Task: estimate the r²SCAN ΔSCF on r²SCAN+rVV10 geometries result for a Mn atom (in C5H5Mn; bonded to 5 C, and to 2 O of the surface) of the adsorbed product of the step O-H* + MnCp2 → O-Mn(C5H5)* + CpH on (101) face of alpha-cristobalite SiO2 carrying 4.9 hydroxyls per square nanometre as single silanols (surface coverage 0.61 nm⁻²) (remark: not checked against measurements; the product may have lower forms; less sure, as electrons probably drifted into a level that the hole pulls down; about the mean of a spin-split line; less sure for a transition metal in a compound).
Answer: core-level Mn 2p3/2 binding-energy shift (relative to Mn bonded to 8 C in gaseous Mn(MeCp)(CO)3) 0.23 eV and final-state (screening) part of the Mn 2p3/2 shift (relative to Mn bonded to 8 C in gaseous Mn(MeCp)(CO)3) 1.12 eV